Formula; Space group; Case; Theory; Result
Al₃GaS₆; R3; uniaxial strain ε = +1.5% along [0001]; HSE06@PBE; calculated smallest direct gap 2.873 eV
PtPb₃P₂; P1; -; DFT-PBE; calculated electronic band gap 0.0 eV